Computed values

* Ag2MnCr2S6 (010) surface in C2/m, slab thickness = 10.2 Å: r²SCAN+rVV10 (remark: doubtful: it includes the strain energy of another functional's geometry) specific surface energy 0.83 J/m^2
* Nb4VMn5 (110) surface in P4/mmm, slab thickness = 8.5 Å: r²SCAN+rVV10 (remark: doubtful) magnetization M 0.53 μB/atom
* ZrPd2Si2 (010) surface in Cmc2_1, slab thickness = 5.6 Å: rev-vdW-DF2 workfunction 4.39 eV
* Ca3Ni7Si2 in R-3m: r2SCAN meta-GGA DOS within ~0.4 eV of EF 0.533 states/eV per atom, isotropic shear modulus μ (Hill approximation) 50.84 GPa, E_VRH 131.9 GPa, VRH Poisson's ratio 0.297, longitudinal wave speed cL in a polycrystal 5.623 km/s, aggregate shear-wave velocity VS 3.020 km/s
* tin arsenide (SnAs) in P6_3/mmc, (10-10) surface plane, slab thickness = 6.9 Å: r2SCAN meta-GGA specific surface energy 0.50 J/m^2
* Ba4AgZn in P4/mmm: optB88-vdW (remark: doubtful: it includes the strain energy of another functional's geometry) E_f -0.21 eV atom⁻¹
* HfMn2Pt9 in P4/mmm: HSE06 hybrid DFT DOS within ~0.4 eV of EF 0.470 states/eV per atom, spin polarization around the Fermi energy 9.67 %, maximum spin magnetic moment on a single atom 4.390 Bohr magnetons
* Y6GaTe5 in C2/m, neutral Y monovacancy (site 2 of 2), 36-atom supercell: r²SCAN+SOC DOS within ~0.4 eV of EF 0.369 states/eV per atom